First-principles data

ZrS2 (space group P63mc), -1.5% biaxial strain in the (0001) plane by HSE06+D3 -> lattice parameter a 3.608 Å, c-axis lattice parameter 12.20 Å, calculated density 3.752 g/cc, ⟨dNN⟩ 2.544 Å, d_min(S–first shell) 2.544 Å, longest center-to-vertex distance in the S coordination polyhedron 2.545 Å; vs measured: unstrained ZrS2 (C6 (CdI2 type), P-3m1): density 3.87 g/cm³ (298 K)
ZrPdAl (space group P63/mmc) by r2SCAN meta-GGA -> cell volume per atom 17.7 Å3/atom
CaMg3 (space group P63/mmc) by HSE06 hybrid DFT -> calculated VBM–CBM gap 0.00 eV
MoPdGe (space group P-62m) by DFT (PBEsol) -> elastic modulus C33 266.6 GPa, elastic modulus C44 100.5 GPa, ν_VRH 0.339, polycrystalline longitudinal elastic wave velocity vl 5.597 km s⁻¹, shear sound speed (polycrystalline) 2.760 km s⁻¹, Debye temperature derived from elastic moduli 375.1 K
orthorhombic ordered Zn0.25Cd0.25Hg0.5Se0.25Te0.75 (space group Pmm2) by DFT-LDA -> enthalpy of formation -0.28 eV/atom
rhombohedral SnCdPb2Te4 (space group R-3m) by HSE06 hybrid DFT -> calculated VBM–CBM gap 0.51 eV
hexagonal Al6Ga2Ni (space group P-62m) by DFT (PBEsol) -> lowest zone-center optical phonon frequency (negative if imaginary) 96.45 cm⁻¹
cubic AlAuYLi (space group F-43m) by RPA@r2SCAN -> enthalpy of formation -0.64 eV/atom
tetragonal Ga6PtNiCo4 (space group I4/mmm) by SevenNet-0 (machine-learned potential) (remark: doubtful: it relaxed to a cell whose proportions differ from the given one's by over 8%) -> cell volume per atom 12.6 Å3/atom
rhombohedral LuLaPS (space group R3m) by HSE06 hybrid DFT (remark: doubtful: it includes the strain energy of another functional's geometry) -> enthalpy of formation -2.04 eV/atom
tetragonal TaHfO4 (space group I4_1md) by OFR2 -> DOS within ~0.4 eV of EF 0.478 states/eV per atom
rhombohedral AlGaO3 (space group R3m), at p = 1 GPa by PET-MAD-S 1.6+D3(BJ) (machine-learned potential) -> cell volume per atom 9.7 Å3/atom
V2Rh3Ir3 (space group P-6m2) by DFT (PBEsol) -> room-temperature resistivity 11.3 μΩ-cm
tetragonal SnCaAg2S4 (space group I-42m) by DFT (PBEsol) -> lowest zone-center optical phonon frequency (negative if imaginary) 32.13 cm⁻¹
monoclinic MnPbBr2I2 (space group C2/m), fixed PbCdBr2I2 cell by DD-PBE0 -> calculated VBM–CBM gap 3.54 eV
monoclinic SnAuAg4 (space group C2) by r2SCAN+SOC -> DOS within ~0.4 eV of EF 0.255 states/eV per atom, formation energy referenced to the R32 phases of Au5Sn and Ag5Sn -30.78 meV/atom